* TaS2, two-dimensional (2D) nanosheet, two layers, parallel, S over a hollow: DFT-LDA electronic DOS in a window of about ±0.2 eV centered on the Fermi energy 0.748 states/eV per atom